{"compound": "clean W(110) surface after addition of 14.2 H/nm²", "system": "recoil ejection of W from the surface, kick along the outward normal to the W atom, which has 10 W-W and 3 W-H bonds to the surface and lies 1.10 Å below the highest atom, 0.85 nm² cell at 0 K", "method": "r2SCAN meta-GGA", "mean length of its W-W bonds to the surface (before the kick) [Å]": 2.89, "mean length of its W-H bonds to the surface (before the kick) [Å]": 1.99, "Bader charge of the kicked W (before the kick) [e]": 0.35, "mean Bader charge of the H bonded to it (before the kick) [e]": -0.41, "mean Bader charge of the W bonded to it (before the kick) [e]": 0.24}